DFT results

| crystal | symmetry | functional | Debye temperature derived from elastic moduli [K] |
|---|---|---|---|
| SZO | Imma | DFT (PBEsol) | 528.7 |
| V4Pd | Fmmm | DFT (PBEsol) | 364.9 |
| Ba5Bi2OS | P4/mmm | DFT (PBEsol) | 189.7 |
| CaCdPH | P6_3mc | DFT (PBEsol) | 375.2 |